Calculated properties

When bismuth antimonide (space group P63mc) is calculated with AM05, the atomic volume is 41.4 A^3/atom.